DFT results

MgLaCu (space group P4/nmm) | r2SCAN+SOC | density of states within about 0.2 eV of the Fermi level 0.677 states/eV per atom
Nb7Pt (space group I4/mmm), on the lattice of V7Pt | MS1 | density of states within about 0.2 eV of the Fermi level 0.616 states/eV per atom
V3Mo5 (space group P4/mmm), at 12 GPa | optB88-vdW (remark: doubtful: the average over energy may be far from the value at the Fermi level itself, and can even change the other way) | density of states within about 0.2 eV of the Fermi level 0.549 states/eV per atom
ZrPbTe (space group P4/nmm), on the lattice of ZrGeTe | MS0 | density of states within about 0.2 eV of the Fermi level 0.273 states/eV per atom
Ru2CoAl4 (space group R-3m), -2% uniaxial strain along [11-20] | r²SCAN | density of states within about 0.2 eV of the Fermi level 0.493 states/eV per atom | energy relative to the unstrained cell 3.556 meV/atom | uniaxial stress, positive in tension -3.940 GPa
TaTi2C2N (space group P3m1) | DFT-LDA | density of states within about 0.2 eV of the Fermi level 0.343 states/eV per atom
Zr2As (space group I4/mmm), -2% uniaxial strain along [001] | mTASK | density of states within about 0.2 eV of the Fermi level 0.518 states/eV per atom
Ti2NbAu (space group Fm-3m) | HSE | density of states within about 0.2 eV of the Fermi level 0.381 states/eV per atom | mean Fermi velocity 3.426 10⁵ m/s | shear modulus (Hill average) 60.08 GPa | Young's modulus (Hill average) 160.4 GPa | elastic constant C11 275.1 GPa | elastic constant C12 105.0 GPa
SrCuFeB2 (space group I-4m2) | HSE | density of states within about 0.2 eV of the Fermi level 0.311 states/eV per atom | spin polarisation near the Fermi level -8.20 % | largest spin moment on one atom 2.710 μB
LaYBi2 (space group R-3m), -1% biaxial strain in the (10-10) plane | r2SCAN+SOC | density of states within about 0.2 eV of the Fermi level 0.153 states/eV per atom | mean Fermi velocity 6.175 10⁵ m/s | energy relative to the unstrained cell 2.020 meV/atom | mean in-plane stress, positive in tension -0.960 GPa
infinite-layer LaNiO2 | r²SCAN | density of states within about 0.2 eV of the Fermi level 0.125 states/eV per atom | spin polarisation near the Fermi level 59.88 % | largest spin moment on one atom 0.924 μB
Ta2CuCS2 (space group P3m1) | GGA-PBEsol | density of states within about 0.2 eV of the Fermi level 0.227 states/eV per atom | shear modulus (Hill average) 78.73 GPa | Young's modulus (Hill average) 206.0 GPa | elastic constant C11 277.0 GPa | elastic constant C12 99.58 GPa | elastic constant C13 137.4 GPa
Pd7Li (space group Fm-3m), on the lattice of Pd7Ni | GGA-PBEsol | density of states within about 0.2 eV of the Fermi level 1.472 states/eV per atom
Au2AgZn (space group P4/mmm) | r²SCAN | density of states within about 0.2 eV of the Fermi level 0.253 states/eV per atom | mean Fermi velocity 12.05 10⁵ m/s | Drude plasma energy (mean over directions) 8.616 eV | Drude plasma energy (in the basal plane) 8.952 eV | Drude plasma energy (along c) 7.901 eV | resistivity times mean free path, ρλ (mean over directions) 9.066 10⁻¹⁶ Ω m²
alpha′-Ag3In (space group Pm-3m), +3.6% shear strain between [110] and [001] | r²SCAN | density of states within about 0.2 eV of the Fermi level 0.289 states/eV per atom | mean Fermi velocity 12.62 10⁵ m/s | shear stress 0.873 GPa
Pt3In2Cu (space group P-3m1), on the lattice of Pt3Ag2Cu | r2SCAN+SOC | density of states within about 0.2 eV of the Fermi level 0.508 states/eV per atom
CoRh2Pt (space group I-4m2) | MS0 | density of states within about 0.2 eV of the Fermi level 1.182 states/eV per atom | mean Fermi velocity 3.150 10⁵ m/s | spin polarisation near the Fermi level -37.61 % | largest spin moment on one atom 2.176 μB
Ni2CuGa (space group I-4m2) | GGA-PBEsol | density of states within about 0.2 eV of the Fermi level 0.547 states/eV per atom | mean Fermi velocity 4.711 10⁵ m/s | shear modulus (Hill average) 63.89 GPa | Young's modulus (Hill average) 172.3 GPa | elastic constant C11 236.9 GPa | elastic constant C12 165.2 GPa
1T-TiSe2, +1.2% uniaxial strain along [1-100] | DFT-LDA | density of states within about 0.2 eV of the Fermi level 0.341 states/eV per atom | mean Fermi velocity 4.336 10⁵ m/s | energy relative to the unstrained cell 0.869 meV/atom | uniaxial stress, positive in tension 1.306 GPa
LaAuSn (space group P63mc) | TASK | density of states within about 0.2 eV of the Fermi level 0.174 states/eV per atom
Ga3N2P (space group I-4m2) | GGA-PBEsol | density of states within about 0.2 eV of the Fermi level 0.064 states/eV per atom
Ru7Pd (space group Im-3m), on the lattice of Fe7Pd | HSE | density of states within about 0.2 eV of the Fermi level 1.155 states/eV per atom
In4NPAs2 (space group P3m1) | GGA-PBEsol | density of states within about 0.2 eV of the Fermi level 0.105 states/eV per atom | shear modulus (Hill average) 24.99 GPa | Young's modulus (Hill average) 66.60 GPa | elastic constant C11 96.33 GPa | elastic constant C12 51.99 GPa | elastic constant C13 43.45 GPa
HfAuCu4 (space group F-43m) | r2SCAN+SOC | density of states within about 0.2 eV of the Fermi level 0.500 states/eV per atom